Relaxed structures from a DFT study of Se on P's site at the P core of the 30° Shockley partial in InP (F-43m)

They can include metastable forms and reference structures, such as a clean host or a free molecule. Learned potentials proposed many of the starting structures, and made any amorphous part.

The defect in the dipole's cell (In288P287Se, charge -1), relaxed in r2SCAN:
576
Lattice="22.3452 -20.4671 0.9988 21.172 20.4671 -0.9253 0 0 16.707" pbc="T T T"
P 13.009 9.786 -0.415
In 27.554 7.229 -0.255
P 27.522 9.786 -0.251
In 15.436 10.627 -0.281
In 29.916 10.669 -0.331
P 15.471 13.19 -0.252
P 17.893 6.382 -0.237
P 25.148 6.378 -0.198
In 20.311 7.225 -0.197
P 20.29 9.783 -0.209
In 22.704 10.635 -0.201
P 22.716 13.193 -0.157
In 17.895 14.04 -0.172
In 25.125 14.054 -0.189
P 17.969 16.597 -0.075
P 25.171 16.611 -0.1
In 20.394 17.466 -0.052
In 15.78 0.415 0.038
In 27.999 -2.979 0.227
In 13.503 -2.997 0.294
P 32.978 -3.742 0.363
In 11.162 -6.443 0.531
In 32.952 -6.323 0.477
P 11.139 -3.913 0.54
P 8.744 -7.256 0.637
In 6.401 -2.973 0.744
In 35.419 -2.93 0.848
P 6.55 -0.414 0.873
In 4.175 0.443 1.006
P 42.957 -0.443 1.101
In 40.566 0.423 1.169
P 4.415 2.997 1.248
P 35.619 -0.398 1.282
In 6.857 3.844 1.286
P 6.922 6.402 1.408
In 35.926 3.884 1.52
P 35.971 6.435 1.559
In 9.365 7.199 1.593
P 11.836 2.886 1.683
P 33.521 3.127 1.689
P 14.229 6.351 1.75
In 31.147 7.291 1.705
P 31.133 9.835 1.736
In 11.797 10.669 1.654
In 14.265 3.781 1.824
P 28.764 6.387 1.827
In 16.653 7.209 1.84
P 16.65 9.772 1.817
In 26.315 10.63 1.844
P 19.184 2.974 1.938
In 28.827 3.827 1.885
P 21.526 6.377 1.897
In 23.937 7.224 1.89
P 23.907 9.78 1.884
In 19.071 10.625 1.877
P 19.095 13.185 1.919
P 26.309 13.185 1.89
In 21.51 14.044 1.938
P 31.265 -0.455 1.973
P 26.428 2.97 1.951
In 21.595 3.821 1.958
P 21.572 16.602 2.033
In 23.986 17.475 2.006
P 16.965 -0.435 2.149
P 24.179 -0.441 2.097
In 12.124 0.355 2.06
In 19.354 0.423 2.107
In 26.578 0.416 2.063
P 19.53 -17.484 2.3
In 21.937 -16.621 2.251
P 22.008 -14.062 2.335
In 24.424 -13.21 2.336
In 21.996 -6.392 2.331
P 21.931 -3.838 2.25
P 29.234 -3.839 2.348
In 17.095 -2.986 2.283
In 24.342 -2.992 2.259
In 33.508 0.66 2.331
In 17.201 -13.194 2.398
P 24.447 -10.65 2.366
P 17.204 -10.641 2.425
In 19.611 -9.794 2.373
In 26.868 -9.806 2.408
P 19.586 -7.239 2.35
P 26.858 -7.247 2.376
In 14.756 -6.401 2.442
P 14.703 -3.85 2.383
In 31.654 -2.952 2.387
P 31.73 -10.688 2.549
In 29.281 -6.397 2.451
In 12.378 -9.817 2.561
P 12.363 -7.272 2.606
P 34.166 -7.221 2.593
In 7.538 -6.431 2.74
In 9.954 -3.141 2.664
In 36.6 -6.402 2.824
P 7.538 -3.88 2.818
P 36.66 -3.843 2.919
In 39.108 -3.012 3.019
In 7.661 0.46 2.997
P 2.983 -0.431 3.09
P 39.369 -0.462 3.239
In 0.593 0.433 3.15
Se 10.016 -0.591 3.373
In 36.979 0.371 3.352
P 8.077 2.967 3.388
P 37.097 2.955 3.572
In 10.56 3.695 3.726
P 10.574 6.29 3.707
In 34.776 7.267 3.665
In 32.38 3.986 3.805
P 32.345 6.514 3.797
In 12.99 7.195 3.818
P 13.004 9.774 3.761
In 29.926 10.65 3.84
P 15.529 2.952 3.946
P 17.886 6.37 3.94
In 27.556 7.234 3.918
P 27.524 9.787 3.923
In 15.428 10.627 3.894
P 15.456 13.193 3.925
P 30.036 2.967 3.96
In 17.946 3.813 4.009
In 25.217 3.821 4.031
P 25.151 6.377 3.975
In 20.304 7.218 3.979
P 20.285 9.776 3.967
In 22.699 10.629 3.976
P 22.71 13.187 4.019
In 17.882 14.037 4.009
In 25.119 14.046 3.99
In 30.124 0.387 4.101
P 22.816 2.969 4.053
P 17.945 16.596 4.114
P 25.165 16.605 4.079
In 20.366 17.465 4.129
P 27.735 -0.452 4.189
P 20.588 -0.438 4.188
In 15.72 0.403 4.22
In 22.978 0.417 4.176
P 23.128 -17.475 4.338
In 25.549 -16.613 4.337
In 20.72 -2.99 4.333
P 13.323 -0.448 4.282
In 18.316 -16.631 4.397
P 25.628 -14.054 4.428
In 20.797 -13.21 4.428
P 23.21 -7.243 4.427
In 18.38 -6.396 4.443
P 18.321 -3.844 4.364
P 25.566 -3.846 4.367
In 27.985 -2.994 4.41
P 18.389 -14.068 4.474
In 28.054 -13.208 4.49
P 20.814 -10.65 4.459
P 28.091 -10.644 4.509
In 16.002 -9.802 4.525
In 23.228 -9.801 4.451
P 15.98 -7.252 4.512
In 25.629 -6.402 4.453
P 32.991 -3.731 4.537
In 13.504 -2.991 4.474
P 13.602 -10.659 4.621
In 30.521 -9.799 4.617
P 30.535 -7.224 4.559
In 11.16 -6.45 4.718
In 32.955 -6.316 4.651
P 8.745 -7.27 4.811
P 11.136 -3.904 4.772
In 6.4 -2.995 4.942
In 35.458 -2.973 5.019
P 6.549 -0.434 5.113
In 33.593 0.652 5.128
In 4.166 0.442 5.201
P 42.885 -0.441 5.288
In 40.494 0.425 5.371
P 4.41 2.995 5.427
P 35.838 -0.474 5.485
In 6.853 3.832 5.478
P 6.92 6.392 5.585
In 35.952 3.891 5.678
P 35.978 6.439 5.742
In 9.361 7.197 5.766
In 11.794 10.667 5.827
P 11.831 2.863 5.885
P 33.564 3.102 5.863
P 14.225 6.344 5.928
In 31.14 7.292 5.906
P 31.132 9.832 5.92
In 14.264 3.772 6.003
In 28.815 3.829 6.028
P 28.757 6.387 6.001
In 16.65 7.205 6.014
P 16.646 9.769 5.99
In 26.313 10.62 6.021
P 19.193 2.973 6.11
P 26.419 2.969 6.124
In 21.602 3.82 6.133
P 21.528 6.375 6.072
In 23.939 7.22 6.064
P 23.904 9.775 6.06
In 19.068 10.619 6.052
P 19.091 13.178 6.092
P 26.303 13.173 6.066
In 21.505 14.039 6.112
P 31.47 -0.383 6.177
P 21.559 16.596 6.203
In 23.967 17.471 6.178
P 17.008 -0.445 6.277
P 24.155 -0.446 6.289
In 19.387 0.424 6.261
In 26.543 0.415 6.263
In 21.918 -16.616 6.43
P 21.929 -3.84 6.436
In 24.34 -2.995 6.441
In 12.097 0.347 6.424
P 19.509 -17.483 6.478
P 21.999 -14.057 6.512
In 24.414 -13.2 6.515
P 24.446 -10.641 6.543
P 19.586 -7.24 6.536
In 21.996 -6.394 6.513
P 14.735 -3.874 6.532
P 29.26 -3.815 6.522
In 17.119 -2.996 6.45
In 17.208 -13.193 6.575
P 17.206 -10.64 6.61
In 19.613 -9.794 6.553
In 26.868 -9.796 6.589
P 26.866 -7.234 6.554
In 14.775 -6.423 6.609
In 29.292 -6.378 6.626
In 31.683 -2.908 6.564
P 31.728 -10.691 6.722
In 12.39 -9.864 6.725
P 12.394 -7.329 6.747
P 34.162 -7.224 6.769
In 7.535 -6.453 6.914
In 9.942 -3.123 6.913
In 36.596 -6.407 7.013
P 7.533 -3.908 7.008
P 36.646 -3.849 7.126
In 39.085 -2.996 7.208
P 2.935 -0.434 7.25
In 7.666 0.439 7.247
In 0.56 0.439 7.307
P 39.307 -0.444 7.461
In 36.917 0.452 7.606
P 8.082 2.962 7.575
P 9.928 -0.641 7.701
P 37.095 3.007 7.766
In 10.563 3.725 7.908
P 10.573 6.312 7.884
In 34.768 7.262 7.852
P 13.005 9.782 7.936
In 32.365 3.9 7.955
P 32.354 6.452 7.967
In 12.994 7.206 7.993
In 29.914 10.643 8.02
P 15.554 2.966 8.117
P 29.998 2.999 8.128
P 17.894 6.382 8.114
In 27.552 7.219 8.098
P 20.286 9.78 8.144
P 27.518 9.775 8.101
In 15.433 10.624 8.071
P 15.465 13.187 8.102
In 30.178 0.451 8.208
P 22.816 2.968 8.234
In 17.966 3.828 8.18
In 25.221 3.819 8.212
P 25.146 6.374 8.155
In 20.312 7.224 8.155
In 22.7 10.628 8.152
P 22.703 13.184 8.195
In 17.889 14.037 8.183
In 25.111 14.036 8.164
P 25.134 16.591 8.25
P 27.785 -0.435 8.338
P 17.957 16.594 8.281
In 20.378 17.465 8.309
P 13.513 -0.493 8.399
P 20.56 -0.435 8.382
In 15.851 0.429 8.357
In 22.956 0.415 8.368
P 23.12 -17.472 8.511
In 25.541 -16.605 8.512
P 25.577 -3.836 8.545
In 20.714 -2.987 8.516
In 18.326 -16.619 8.585
P 25.624 -14.048 8.603
In 20.799 -13.205 8.61
P 20.818 -10.646 8.639
In 23.231 -9.797 8.631
P 23.216 -7.239 8.606
In 18.374 -6.395 8.627
In 25.634 -6.393 8.63
P 18.313 -3.841 8.553
In 13.557 -3.041 8.631
In 27.997 -2.98 8.581
P 18.391 -14.059 8.656
In 28.054 -13.214 8.668
P 28.089 -10.649 8.685
In 15.993 -9.804 8.708
P 15.971 -7.251 8.703
P 30.531 -7.227 8.735
P 32.977 -3.742 8.717
P 13.589 -10.655 8.821
In 30.518 -9.801 8.79
In 32.951 -6.323 8.829
In 11.186 -6.572 8.856
P 11.236 -4.059 8.856
P 8.743 -7.285 8.984
In 6.356 -3.006 9.104
In 35.418 -2.929 9.202
P 6.387 -0.444 9.248
In 4.056 0.471 9.37
P 42.927 -0.444 9.478
In 40.543 0.424 9.533
P 35.622 -0.397 9.638
P 4.404 3.008 9.601
In 6.863 3.828 9.66
P 6.92 6.389 9.767
In 35.927 3.884 9.881
P 35.971 6.434 9.929
In 9.36 7.206 9.946
P 9.976 -0.641 9.954
P 11.894 2.923 10.036
P 33.521 3.127 10.046
In 11.797 10.67 10.006
P 14.246 6.381 10.1
In 31.147 7.288 10.06
P 31.133 9.833 10.093
In 14.305 3.821 10.173
In 28.827 3.827 10.24
P 21.528 6.378 10.25
P 28.763 6.387 10.183
In 16.67 7.225 10.193
In 23.939 7.225 10.244
P 16.657 9.784 10.17
P 23.909 9.781 10.237
In 19.077 10.631 10.231
In 26.318 10.631 10.196
P 26.314 13.185 10.236
P 31.266 -0.454 10.328
P 19.189 2.976 10.29
P 26.428 2.97 10.306
In 21.599 3.822 10.311
P 19.096 13.189 10.274
In 21.512 14.044 10.294
In 12.258 0.403 10.404
In 26.578 0.416 10.421
P 21.568 16.601 10.388
In 23.98 17.471 10.363
P 16.967 -0.432 10.5
P 24.179 -0.44 10.46
In 19.358 0.425 10.464
In 21.925 -16.616 10.611
P 21.932 -3.837 10.613
In 17.109 -2.985 10.639
In 24.344 -2.991 10.618
P 19.519 -17.483 10.657
P 22.001 -14.058 10.691
In 24.416 -13.204 10.697
P 24.444 -10.646 10.722
In 19.612 -9.794 10.732
P 19.588 -7.239 10.715
P 26.857 -7.243 10.731
In 21.998 -6.392 10.69
P 14.723 -3.858 10.743
P 29.234 -3.838 10.702
In 31.654 -2.952 10.741
In 33.51 0.66 10.687
In 17.201 -13.194 10.758
P 17.204 -10.641 10.789
In 26.865 -9.802 10.765
In 14.76 -6.41 10.796
In 29.281 -6.396 10.804
In 9.979 -3.099 10.833
P 31.727 -10.683 10.899
In 12.381 -9.826 10.93
P 34.165 -7.22 10.946
P 12.368 -7.281 10.976
In 7.543 -6.427 11.082
P 7.57 -3.879 11.141
In 36.6 -6.402 11.178
In 7.828 0.419 11.171
P 36.659 -3.842 11.274
In 39.106 -3.012 11.378
P 2.957 -0.437 11.468
In 0.575 0.437 11.523
P 39.365 -0.464 11.608
In 36.977 0.369 11.714
P 8.145 2.929 11.724
P 37.097 2.953 11.932
In 34.772 7.282 12.031
In 10.606 3.739 12.07
P 10.585 6.323 12.054
P 13.01 9.79 12.114
In 32.381 3.99 12.161
P 32.345 6.519 12.154
In 13.004 7.214 12.172
In 15.435 10.637 12.249
In 29.928 10.668 12.193
P 15.54 2.976 12.299
P 30.037 2.97 12.316
P 17.895 6.379 12.294
P 25.153 6.381 12.331
In 20.313 7.225 12.333
In 27.558 7.241 12.272
P 20.293 9.783 12.32
P 27.527 9.797 12.277
In 22.708 10.636 12.329
P 15.461 13.201 12.279
In 25.135 14.057 12.34
P 22.814 2.972 12.41
In 17.96 3.821 12.363
In 25.216 3.824 12.387
P 22.724 13.195 12.371
In 17.888 14.042 12.365
P 25.197 16.615 12.419
P 27.736 -0.451 12.545
In 15.698 0.429 12.549
In 22.968 0.419 12.535
In 30.125 0.39 12.456
P 17.953 16.599 12.471
In 20.376 17.465 12.489
P 13.291 -0.443 12.592
P 20.574 -0.435 12.554
P 23.127 -17.472 12.691
In 25.55 -16.61 12.697
P 18.313 -3.837 12.732
P 25.568 -3.844 12.724
In 20.715 -2.987 12.693
In 18.314 -16.631 12.757
P 18.39 -14.068 12.832
P 25.628 -14.051 12.784
In 20.797 -13.21 12.788
In 28.056 -13.208 12.847
P 20.816 -10.65 12.817
In 23.229 -9.8 12.809
P 23.212 -7.243 12.785
In 18.375 -6.391 12.802
In 25.63 -6.399 12.809
In 13.477 -2.993 12.801
In 27.987 -2.993 12.766
P 28.092 -10.644 12.861
In 15.999 -9.793 12.886
P 15.972 -7.243 12.879
P 30.535 -7.223 12.912
P 32.991 -3.731 12.891
P 13.596 -10.64 13.001
In 30.522 -9.798 12.971
In 11.126 -6.355 13.032
In 32.955 -6.315 13.006
P 11.071 -3.784 13.032
P 8.74 -7.25 13.161
In 6.44 -2.981 13.269
P 6.708 -0.425 13.348
In 35.457 -2.974 13.375
In 4.288 0.432 13.494
In 33.593 0.654 13.485
P 42.895 -0.442 13.666
In 40.503 0.424 13.737
P 35.834 -0.476 13.844
P 4.444 2.988 13.763
In 6.89 3.813 13.811
P 6.934 6.381 13.925
In 35.951 3.894 14.034
P 35.98 6.442 14.099
In 9.369 7.204 14.122
P 11.866 2.924 14.218
P 33.564 3.104 14.217
In 11.798 10.671 14.184
P 14.242 6.372 14.282
In 31.142 7.31 14.26
P 16.657 9.783 14.344
P 31.129 9.853 14.276
In 14.283 3.805 14.361
In 28.816 3.837 14.382
P 21.529 6.378 14.427
P 28.76 6.397 14.355
In 16.664 7.222 14.369
In 23.941 7.226 14.419
P 23.911 9.783 14.415
In 19.079 10.63 14.406
In 26.32 10.636 14.376
P 19.105 13.189 14.446
P 26.318 13.191 14.42
P 31.47 -0.383 14.531
P 19.187 2.975 14.47
P 26.42 2.973 14.479
In 21.598 3.821 14.49
In 21.521 14.048 14.465
In 24.008 17.48 14.525
P 16.945 -0.43 14.636
P 24.153 -0.444 14.643
In 19.342 0.423 14.616
In 26.541 0.418 14.617
P 21.592 16.606 14.555
In 12.023 0.385 14.659
P 19.514 -17.483 14.833
In 21.924 -16.619 14.788
P 21.927 -3.838 14.792
In 17.081 -2.982 14.803
In 24.338 -2.994 14.797
P 22.003 -14.06 14.868
In 17.208 -13.189 14.931
In 24.418 -13.203 14.873
P 24.449 -10.643 14.898
In 19.613 -9.792 14.909
In 26.871 -9.795 14.941
P 19.585 -7.237 14.891
P 26.869 -7.235 14.907
In 21.994 -6.392 14.868
P 14.686 -3.842 14.892
P 29.262 -3.816 14.876
In 31.684 -2.907 14.918
P 17.206 -10.636 14.966
In 14.748 -6.393 14.962
In 29.294 -6.379 14.981
P 31.731 -10.685 15.076
In 12.368 -9.782 15.081
P 12.341 -7.229 15.099
P 34.164 -7.22 15.123
In 9.938 -2.93 15.209
In 7.547 -6.411 15.27
P 7.567 -3.869 15.349
In 36.599 -6.405 15.368
P 36.649 -3.848 15.48
In 7.861 0.426 15.514
In 39.089 -2.997 15.563
P 3.041 -0.426 15.573
In 0.64 0.431 15.652
P 39.308 -0.445 15.819
P 10.096 -0.541 15.935
P 8.089 2.973 15.922
In 36.919 0.451 15.961
P 37.099 3.006 16.117
In 10.556 3.726 16.241
P 10.58 6.316 16.236
In 34.762 7.282 16.196
In 32.364 3.906 16.307
P 32.353 6.459 16.317
In 12.996 7.209 16.349
P 15.542 2.962 16.478
P 29.999 3.002 16.48
In 17.952 3.825 16.541
In 30.178 0.454 16.56
P 22.815 2.969 16.588
In 25.22 3.822 16.566
P 13.418 -0.46 16.741
P 20.545 -0.434 16.726
P 27.786 -0.435 16.689
In 22.945 0.415 16.716
P 23.143 -17.476 16.858
In 18.33 -16.621 16.938
In 25.568 -16.622 16.856
P 18.294 -3.834 16.897
P 25.579 -3.837 16.896
In 20.699 -2.986 16.865
P 18.395 -14.06 17.008
P 25.636 -14.06 16.952
In 20.802 -13.206 16.963
In 28.064 -13.218 17.008
P 28.093 -10.652 17.034
P 20.821 -10.648 16.991
In 23.234 -9.797 16.984
P 15.957 -7.238 17.047
P 23.218 -7.24 16.958
In 18.363 -6.388 16.974
In 25.636 -6.394 16.983
In 15.988 -9.792 17.057
In 30.522 -9.803 17.146
P 30.532 -7.229 17.09
P 13.579 -10.631 17.155
